Calculated properties

We ran DFT-PBEsol on the 180° polarization domain wall on (11-20) in wurtzite-structure MgS (the armchair inversion boundary, at -3% biaxial strain across the polar axis) (remark: not checked against measurements) and found that its wall energy is 121.2 mJ/m², its barrier for the whole wall to move one step is 134.3 mJ/m² and its change in polarization across the wall is 122.0 μC/cm².
We ran RPBE//rev-vdW-DF2 on loss of a C atom from CCO* to the Ir(211) surface, leaving CO* + C* (remark: not checked against measurements) and found that its reaction energy (each species adsorbed separately) is -1.28 eV.
We ran r2SCAN ΔSCF on r2SCAN+rVV10 geometries on a C atom (in C2H5; bonded to 2 H and C, and to 2 Mo of the surface) of reacted GaEt3 (split into C4H10Ga (on O) and C2H5 (on Mo)) on Mo(110)-(2×1)-O (θ = 1/2, 3-fold hollow sites) (coverage 0.89 per nm²) (remark: not checked against measurements; other products may be lower) and found that its core-level C 1s binding-energy shift (relative to C bonded to 2 H, C and Ga in gaseous GaEt3, after adding the adsorbate-free surface's work function) is -0.82 eV, its initial-state part of the C 1s shift (relative to C bonded to 2 H, C and Ga in gaseous GaEt3, after adding the adsorbate-free surface's work function) is 1.86 eV and its final-state (screening) part of the C 1s shift (relative to C bonded to 2 H, C and Ga in gaseous GaEt3, after adding the adsorbate-free surface's work function) is -2.68 eV.
When vacancy-compensated B-doped Pca2₁ HfO2, B on 6.25% of cation sites and vacancies on 1.56% of O sites (stress-free, one quasi-random Hf30B2O63 cell) is calculated with r2SCAN+rVV10, the mean Born effective charge of B is 2.44 e, the mean Born effective charge of Hf is 5.16 e and the mean Born effective charge of O is -2.54 e.
When a N interstitial in tetragonal GeO2 (in the growth that favours it most, with chemical potentials relative to the elements of -1.03 eV for N) is calculated with r2SCAN with HSE06 band edges (remark: a lower state may be missing; not checked against measurements), the formation energy with Fermi level at valence band top (charge +1) is 5.75 eV, the formation energy with Fermi level at valence band top (charge 0) is 7.45 eV, the formation energy with Fermi level at valence band top (charge -1) is 10.50 eV and the formation energy with Fermi level in mid gap is 7.45 eV.
When Zn migration by the interstitial mechanism in TiAlN2 [I41/amd] (an ordered alloy) is calculated with DFT-r2SCAN (remark: not checked against measurements), the migration barrier (in all three dimensions) is 0.71 eV and the solution energy at the highest saddle (against bulk Zn) is 10.43 eV.
We ran transition-state theory on optB88-vdW//r2SCAN+rVV10 on HfCl4 adsorbed on a full inhibitor layer of butylphosphonic acid (bound by BuPO3H2 + OH* → PC4H10O3* + H2O; 0.7 per nm²) on model SiOCH: methylated a-SiO2, 2.8 Si-CH3 nm⁻², 1.4 OH nm⁻² (1.45 nm² cell) (remark: not checked against measurements; one patch of a glass that a learned potential made; the slab may have a lower form; with estimated vibrations) and found that its Arrhenius activation energy of molecular desorption (250 °C) is 1.66 eV, its log10 of the rate constant of molecular desorption in s⁻¹ (150 °C) is -2.4, its log10 of the rate constant of molecular desorption in s⁻¹ (250 °C) is 1.4 and its log10 of the rate constant of molecular desorption in s⁻¹ (350 °C) is 4.0.
We ran DFT-r2SCAN on SrTiO3 [Pm-3m] (cubic perovskite structure, in tension along [111], other stresses relaxed) (remark: in r2SCAN the structure is unstable, or nearly so, even before it's strained; run without spin, though a magnetic state lies lower at the highest stress) and found that its transverse strain (along [1-10], at 15% tensile strain) is -2.8 %, its transverse strain (along [1-10], at 17.5% tensile strain) is -3.2 %, its transverse strain (along [1-10], at 20% tensile strain) is -3.5 %, its transverse strain (along [1-10], at 22.5% tensile strain) is -3.8 %, its transverse strain (along [1-10], at 25% tensile strain) is -4.0 % and its transverse strain (along [1-10], at 27.5% tensile strain) is -4.2 %.
When aqueous Si-Si bond breaking by H2O with the aid of 1,2-diaminoethane for silicon modeled as a SiH2(SiH3)-SiH3 cluster (3 further explicit waters, etchant at 1 mol/L, associative path) is calculated with ωB97M-V/C-PCM//B3LYP-D4 (remark: this method missed its lab check; the change with temperature is unreliable), the log10 of the Eyring rate per bond in s⁻¹ (80 °C, 1 mol/L of etchant) is 0.5.
When the formation of MoO2Cl* and NH2* from MoO2(NH2)Cl* on the Mo/N-terminated (001) facet of β-phase Mo2N is calculated with harmonic transition-state theory on r2SCAN+rVV10//rev-vdW-DF2 (remark: the same calculation in rev-vdW-DF2 missed its lab check on barriers), the log10 of the forward rate constant in s⁻¹ (200 °C) is 3.4, the log10 of the forward rate constant in s⁻¹ (300 °C) is 5.1, the log10 of the forward rate constant in s⁻¹ (400 °C) is 6.3 and the log10 of the backward rate constant in s⁻¹ (300 °C, per site at unit coverages) is 12.3.
When an In atom (bonded to 5 O; to 6 O without the defect; 2.42 Å from the defect) at an O vacancy (charge +2; the missing O was bonded to 2 In and 1 Zn; nearest metals In at 2.1 Å, In at 2.4 Å, Zn at 2.7 Å, Ga at 3.1 Å and Zn at 3.4 Å) in amorphous In-Ga-Zn-O (In:Ga:Zn = 2:1:2) is calculated with HSE06 on r2SCAN geometries (remark: such values missed their lab check, which had only other elements; a learned potential made the glass), the quadrupole coupling C_Q of ¹¹⁵In is -270 MHz.
We ran DFT-r2SCAN on an O atom (neighbours Ga at 1.87 Å (which has 4 O), Zn at 2.01 Å (4 O), In at 2.20 Å (5 O); 3.89 Å from the defect) at an O vacancy holding one H (charge -1; as H on metal; the missing O was bonded to 3 In and 1 Ga; nearest metals Ga at 2.0 Å, In at 2.2 Å, In at 2.3 Å, In at 2.7 Å and In at 3.0 Å) in InGaZnO4 (amorphous, low density, 5.53 g/cm³) (remark: not checked against measurements; a learned potential made the glass; metals trap two of the electrons, and in HSE06 such forms are almost never as stable as charge +1; without the cell's charged background, about 0.2 eV higher per unit of positive charge; with the core hole its sign may differ) and found that its initial-state O 1s binding-energy shift (relative to its element's mean in the defect-free film) is -0.12 eV and its initial-state O 1s binding-energy shift (relative to the same atom without the defect) is 0.27 eV.
We ran rev-vdW-DF2 on SiI3CH3 adsorbed on Si-terminated TaSi2(10-12) and found that its zero-point energy change on adsorption is 0.01 eV, its net Bader charge on the adsorbate is 0.03 e, its work function change on adsorption (one adsorbate per 1.53 nm²) is -0.90 eV and its highest harmonic wavenumber of the adsorbate is 3037 cm-1.
When OH adsorbed on a free monolayer of h-BN (coverage 0.74 per nm², intact) is calculated with HSE06-D3//r2SCAN+rVV10 (remark: not checked against measurements), the adsorption energy (negative if bound) is -0.26 eV.
We ran HSE06 ΔSCF on r2SCAN+rVV10 geometries on a Mg atom (bonded to 10 C) of gaseous bis(ethylcyclopentadienyl)magnesium (Mg(EtCp)2) (isolated molecule) (remark: its lab check passed, but lacked some of these elements; its calibration, in a metal, may not carry over) and found that its core-level Mg 2p3/2 binding energy (from the vacuum level, calibrated to one measured line) is 56.36 eV.
When the wet-chemical oxidation of SiGe by aqueous H2O2 as modeled at the Si-Si bond of the SiH(GeH3)2-SiH3 cluster (3 further explicit waters, etchant at 1 mol/L, one-step oxidation) is calculated with LC-ωPBE-D3(BJ)/SMD//B3LYP-D4 (remark: this method missed its lab check; the change with temperature is unreliable), the log10 of the Eyring rate per bond in s⁻¹ (80 °C, 1 mol/L of etchant) is -11.5.